With PET-OMat-S (machine-learned potential), we obtain for hexagonal YPt3B2 [#191] a cell volume per atom of 14 Å³ per atom. Calculations on tetragonal RhCu2Ga [#123] (+1% axial strain in the [110] direction) with r2SCAN+SOC yield a cell volume per atom of 13 Å³ per atom. Calculations on CaLiScIn [F-43m] with HSE12s+SOC yield a cell volume per atom of 25 Å³ per atom. Calculations on orthorhombic FeCo3Ni2Zn2N2 [#69] with DFT-r2SCAN yield a cell volume per atom of 11 Å³ per atom.